Simulation summary

Task: estimate the EAM (force field) result for Cu3WTi4 (P4/mmm, #123).
Answer: VRH shear modulus G 52.23 GPa, modulus of elasticity (Hill average) 138.7 GPa, C11 171.9 GPa, C12 117.9 GPa, C13 117.9 GPa and C33 156.6 GPa

Task: estimate the MACE-MPA-0 (machine-learned potential) result for PdKCsBr4 (I-4m2, #119).
Answer: VRH shear modulus G 4.43 GPa, modulus of elasticity (Hill average) 11.39 GPa, maximum phonon frequency at Γ (simulation cell) 247.8 cm⁻¹, ΔE_mix vs. I4/mmm Cs2PdBr4 and I4/mmm K2PdBr4 13.49 meV per atom, Voigt-Reuss-Hill Poisson ratio ν_VRH 0.285 and polycrystalline longitudinal sound velocity 2.097 km/s

Q: What does PET-OMat-S (machine-learned potential) give for HfNiN2 (I4_1/amd, #141) (remark: not the ground state)?
A: The VRH shear modulus G is 64.12 GPa, the modulus of elasticity (Hill average) is 169.9 GPa, the C11 is 394.8 GPa, the C12 is 99.93 GPa, the C13 is 125.2 GPa and the C33 is 145.1 GPa.

Task: estimate the PET-OMAD-S (machine-learned potential) result for InScY2N4 (I4/mmm, #139).
Answer: VRH shear modulus G 108.2 GPa, modulus of elasticity (Hill average) 265.5 GPa, C11 305.8 GPa, C12 88.21 GPa, C13 95.45 GPa and C33 291.9 GPa

Task: estimate the MACE-MPA-0+D3(BJ) (machine-learned potential) result for perovskite GaYO3 (Pnma, #62).
Answer: VRH shear modulus G 86.34 GPa, modulus of elasticity (Hill average) 224.7 GPa, Voigt-Reuss-Hill Poisson ratio ν_VRH 0.301, polycrystalline longitudinal sound velocity 7.028 km/s, transverse wave speed cT in a polycrystalline solid 3.749 km/s and Debye temperature (elastic) 557.8 K

Q: What does PET-OMat-S (machine-learned potential) give for TaVMoRh (F-43m)?
A: The VRH shear modulus G is 75.41 GPa, the modulus of elasticity (Hill average) is 202.6 GPa, the C11 is 324.9 GPa, the C12 is 160.7 GPa, the C44 is 71.25 GPa and the Voigt-Reuss-Hill Poisson ratio ν_VRH is 0.343.

Task: estimate the GFN1-xTB (tight binding) result for Pd7Cd (Fm-3m).
Answer: VRH shear modulus G 16.88 GPa, modulus of elasticity (Hill average) 48.44 GPa, C11 138.3 GPa, C12 117.5 GPa, C44 23.29 GPa and Voigt-Reuss-Hill Poisson ratio ν_VRH 0.435

Q: What does EAM (force field) give for Mo3TaTi2 (P3m1, #156)?
A: The VRH shear modulus G is 76.47 GPa, the modulus of elasticity (Hill average) is 200.3 GPa, the C11 is 291.7 GPa, the C12 is 120.4 GPa, the C13 is 110.8 GPa and the C33 is 312.0 GPa.

Task: estimate the r2SCAN meta-GGA result for Fe2CuAgO4 (P-6m2, #187) (remark: doubtful: it relaxed to a cell whose proportions differ from the given one's by over 8%).
Answer: VRH shear modulus G 42.94 GPa, modulus of elasticity (Hill average) 117.9 GPa, C11 219.0 GPa, C12 82.97 GPa, C13 107.3 GPa and C33 440.2 GPa

Q: What does PET-OMat-S (machine-learned potential) give for CuYP2 (I-4m2, #119)?
A: The VRH shear modulus G is 61.66 GPa, the modulus of elasticity (Hill average) is 152.9 GPa, the C11 is 185.2 GPa, the C12 is 66.60 GPa, the C13 is 51.68 GPa and the C33 is 172.6 GPa.

Q: What does PET-OMAD-S (machine-learned potential) give for Mg6IrAg2 (P-3m1)?
A: The VRH shear modulus G is 18.14 GPa, the modulus of elasticity (Hill average) is 49.36 GPa, the C11 is 119.2 GPa, the C12 is 50.94 GPa, the C13 is 20.79 GPa and the C33 is 111.0 GPa.

Q: What does MACE-MPA-0 (machine-learned potential) give for TiYO (P4/nmm, #129)?
A: The VRH shear modulus G is 54.97 GPa, the modulus of elasticity (Hill average) is 142.2 GPa, the C11 is 196.9 GPa, the C12 is 108.6 GPa, the C13 is 68.77 GPa and the C33 is 160.8 GPa.

Task: estimate the PET-MAD-S 1.6 (machine-learned potential) result for ZrNb3C2P2 (P3m1).
Answer: VRH shear modulus G 121.4 GPa, modulus of elasticity (Hill average) 300.7 GPa, C11 308.1 GPa, C12 111.5 GPa, C13 131.8 GPa and C33 366.3 GPa

Q: What does PET-OMat-S (machine-learned potential) give for GaCd2NaSe4 (I-4, #82)?
A: The VRH shear modulus G is 12.89 GPa, the modulus of elasticity (Hill average) is 34.75 GPa, the C11 is 48.02 GPa, the C12 is 32.15 GPa, the C13 is 32.12 GPa and the C33 is 53.38 GPa.

Task: estimate the PET-OMAD-S (machine-learned potential) result for SnZrHfC (P-6m2, #187).
Answer: VRH shear modulus G 78.88 GPa, modulus of elasticity (Hill average) 196.4 GPa, C11 226.4 GPa, C12 74.90 GPa, C13 78.55 GPa and C33 237.3 GPa

Q: What does rVV10 give for Na2HOCl (P4mm, #99)?
A: The VRH shear modulus G is 15.53 GPa, the modulus of elasticity (Hill average) is 39.45 GPa, the C11 is 60.97 GPa, the C12 is 35.54 GPa and the C13 is 12.66 GPa.

Task: estimate the DFT (PBEsol) result for anhydrous calcium sulfate (CaSO4) (Pmn2_1, #31).
Answer: VRH shear modulus G 26.35 GPa, modulus of elasticity (Hill average) 68.29 GPa, Voigt-Reuss-Hill Poisson ratio ν_VRH 0.296, polycrystalline longitudinal sound velocity 5.540 km/s and transverse wave speed cT in a polycrystalline solid 2.984 km/s
As measured, CaSO4 (anhydrite, Cmcm) has a shear modulus of 29.1 GPa (isotropic polycrystal average), a Young's modulus of 79 GPa, a Poisson's ratio of 0.28 (isotropic polycrystal average), a longitudinal speed of sound of 6.01 km/s and a transverse speed of sound of 3.4 km/s.

Task: estimate the DFT (PBEsol) result for In2Ga2PSbAs2 (Pm).
Answer: VRH shear modulus G 31.02 GPa, modulus of elasticity (Hill average) 79.22 GPa, Voigt-Reuss-Hill Poisson ratio ν_VRH 0.277, HV (empirical estimate) 4.685 GPa, polycrystalline longitudinal sound velocity 4.336 km/s and transverse wave speed cT in a polycrystalline solid 2.409 km/s

Task: estimate the PET-MAD-S 1.6 (machine-learned potential) result for PoAlGaSe4 (I-4, #82).
Answer: VRH shear modulus G 19.59 GPa, modulus of elasticity (Hill average) 45.43 GPa, C11 46.11 GPa, C12 -3.15 GPa, C13 13.26 GPa and C33 76.70 GPa

Q: What does PET-OMat-S (machine-learned potential) give for La2TaNb3Rh4 (C222)?
A: The VRH shear modulus G is 40.39 GPa, the modulus of elasticity (Hill average) is 108.7 GPa, the Voigt-Reuss-Hill Poisson ratio ν_VRH is 0.346, the polycrystalline longitudinal sound velocity is 4.385 km/s, the transverse wave speed cT in a polycrystalline solid is 2.130 km/s and the Debye temperature (elastic) is 256.5 K.

Q: What does MACE-MPA-0 (machine-learned potential) give for Ag2CsCl2I (P2_1/m, #11)?
A: The VRH shear modulus G is 3.36 GPa, the modulus of elasticity (Hill average) is 8.86 GPa, the Voigt-Reuss-Hill Poisson ratio ν_VRH is 0.319, the polycrystalline longitudinal sound velocity is 1.738 km/s, the transverse wave speed cT in a polycrystalline solid is 0.895 km/s and the Debye temperature (elastic) is 90.31 K.

Q: What does PET-MAD-S 1.6 (machine-learned potential) give for Ti6Si2C (P4/mmm, #123)?
A: The VRH shear modulus G is 65.66 GPa, the modulus of elasticity (Hill average) is 169.7 GPa, the C11 is 238.6 GPa, the C12 is 105.9 GPa, the C13 is 94.65 GPa and the C33 is 176.1 GPa.

Q: What does rVV10 give for Ga3InTe2S2 (P3m1, #156)?
A: The VRH shear modulus G is 15.06 GPa, the modulus of elasticity (Hill average) is 38.50 GPa, the C11 is 65.06 GPa, the C12 is 22.57 GPa, the C13 is 14.14 GPa and the C33 is 38.89 GPa.

Task: estimate the SevenNet-l3i5 (machine-learned potential) result for LaPtZnAl2 (I4mm).
Answer: VRH shear modulus G 16.54 GPa, modulus of elasticity (Hill average) 46.58 GPa, C11 100.3 GPa, C12 60.51 GPa, C13 84.58 GPa and C33 133.3 GPa

Task: estimate the DFT (PBEsol) result for SnGe4Se4Te (R3m, #160).
Answer: VRH shear modulus G 29.63 GPa, modulus of elasticity (Hill average) 73.39 GPa, C11 106.5 GPa, C12 23.26 GPa and C13 30.13 GPa

Task: estimate the MACE-MPA-0 (machine-learned potential) result for AlPd2HfSr (I-4m2, #119).
Answer: VRH shear modulus G 25.60 GPa, modulus of elasticity (Hill average) 68.25 GPa, C11 92.76 GPa, C12 60.42 GPa, C13 53.18 GPa and C33 93.14 GPa

Q: What does PET-OMAD-S (machine-learned potential) give for InGaBAlSb4 (Pm, #6)?
A: The VRH shear modulus G is 25.62 GPa, the modulus of elasticity (Hill average) is 66.34 GPa, the Voigt-Reuss-Hill Poisson ratio ν_VRH is 0.295, the HV (empirical estimate) is 3.868 GPa, the polycrystalline longitudinal sound velocity is 4.025 km/s and the transverse wave speed cT in a polycrystalline solid is 2.171 km/s.

Q: What does DFT (PBEsol) give for calcium nitride fluoride (Ca2NF) (R-3m, #166)?
A: The VRH shear modulus G is 45.81 GPa, the modulus of elasticity (Hill average) is 113.7 GPa, the C11 is 164.0 GPa, the C12 is 42.91 GPa and the C13 is 35.68 GPa.

Q: What does SevenNet-0 (machine-learned potential) give for AuAgNi8 (P2/m, #10)?
A: The VRH shear modulus G is 47.24 GPa, the modulus of elasticity (Hill average) is 128.2 GPa, the maximum phonon frequency at Γ (simulation cell) is 305.2 cm⁻¹, the ΔE_mix vs. R-3m Ni4Ag and R-3m Ni4Au is -10.46 meV per atom, the Voigt-Reuss-Hill Poisson ratio ν_VRH is 0.357 and the polycrystalline longitudinal sound velocity is 4.533 km/s.

Q: What does PET-OMat-S (machine-learned potential) give for IrLaCa2Sr (P4/mmm, #123)?
A: The VRH shear modulus G is 18.69 GPa, the modulus of elasticity (Hill average) is 47.28 GPa, the C11 is 57.42 GPa, the C12 is 17.22 GPa, the C13 is 17.42 GPa and the C33 is 87.28 GPa.

Task: estimate the DFT (PBEsol) result for Cu2SrSiS4 (I-42m, #121).
Answer: VRH shear modulus G 21.72 GPa, modulus of elasticity (Hill average) 58.70 GPa, C11 118.3 GPa, C12 77.88 GPa and C13 58.37 GPa

Q: What does PET-OMAD-S+D3(BJ) (machine-learned potential) give for H2AlCl5 (P1, #1)?
A: The VRH shear modulus G is 5.44 GPa, the modulus of elasticity (Hill average) is 12.93 GPa and the Voigt-Reuss-Hill Poisson ratio ν_VRH is 0.189.